Co diffusion along the coincidence interface of Cu(111) with C-terminated 3C-SiC(-1-1-1), 13:9 supercell match, relative rotation 13.9°, with the strain (-1.4% and -1.4%) applied to SiC; RPBE (remark: the same calculation in r2SCAN missed its lab check; an idealized interface); Co_Cu–V_Cu pair migration barrier along [-101] 0.69 eV; Co_Cu–V_Cu pair migration barrier along [1-21] 0.69 eV
Co diffusion along the coincidence interface of Cu(111) with N-terminated WC-type TaN(0001), matched at 4:3 surface cells, rotated by 30°, TaN strained by -0.6% and -0.6%; RPBE (remark: the same calculation in r2SCAN missed its lab check; an idealized interface); Co_Cu–V_Cu pair migration barrier along [-101] 0.67 eV; Co_Cu–V_Cu pair migration barrier along [1-21] 0.67 eV